{"formula": "AgCuHgSiSe4", "sg": "I-4", "case": "point defect Zn(Hg), 1/4 substitution", "xc": "r2SCAN", "cell length a [Å]": 5.793, "length of lattice vector c [Å]": 11.31, "doped-site bond distance d_avg, averaged over the 4 nearest neighbours [Å]": 2.549, "relative change in volume per atom [%]": -1.494}
{"formula": "K4BaU3O12", "sg": "Im-3m", "case": "point defect Pu(U), 1/6 substitution", "xc": "HSE06", "theoretical HOMO-LUMO energy gap ΔEHL [eV]": 2.795, "net μ_spin per cell [Bohr magnetons]": 2, "largest local magnetic moment (spin contribution) [Bohr magnetons]": 2.414}
{"formula": "Sc2AsS", "sg": "R-3m", "case": "(11-20) facet, slab thickness = 9.3 Å", "xc": "r²SCAN+D3(BJ)-ATM", "surface energy [J/m2]": 1.44}
{"formula": "Tb2Co2I", "sg": "P63/mmc", "case": "neutral point defect V(I), 30 atoms/cell", "xc": "PBEsol", "avg. 1NN radial relaxation around the defect (+ outward, − inward) [Å]": 0.004, "max. displacement of host atoms [Å]": 0.026}
{"formula": "ScIrGa2", "sg": "P21/m", "case": "(0 0 1) facet, slab thickness = 9.6 Å", "xc": "r²SCAN+SOC", "average DOS within approximately ±0.2 eV of the Fermi level [states/eV per atom]": 0.409}
{"formula": "CrTa2NbC4", "sg": "R3m", "case": "point defect Mn(Nb), 1/4 substitution", "xc": "r²SCAN+rVV10", "remark": "doubtful: it includes the strain energy of another functional's geometry", "energy of substitution [eV]": 2.12}
{"formula": "Au3Sb2", "sg": "Ibam", "case": "(0 1 0) facet, slab thickness = 22.7 Å", "xc": "LDA", "E_vac − EF [eV]": 4.77}
{"formula": "In3GaP3As", "sg": "Amm2", "case": "neutral point defect V(P) (next to 1 Ga and 3 In), 32 atoms/cell", "xc": "HLE16", "remark": "doubtful", "theoretical widest gap in the density of states around EF [eV]": 0.686}